We ran rev-vdW-DF2 on the reaction BC* → B* + C* on Al/Co-terminated CoAl(110) (remark: the saddle has no imaginary mode on a rigid slab) and found that its B-C distance in the transition state (breaking bond) is 2.27 Å and its zero-point correction to the forward barrier is -0.03 eV.

When the dissociation of adsorbed BC into adsorbed B and C on the (0001) surface of ruthenium is calculated with rev-vdW-DF2, the B-C distance in the transition state (breaking bond) is 2.13 Å, the magnitude of the transition state's imaginary frequency (rigid slab) is 338 cm-1, the net Bader charge on the adsorbate in the transition state is -0.45 e and the zero-point correction to the forward barrier is -0.04 eV.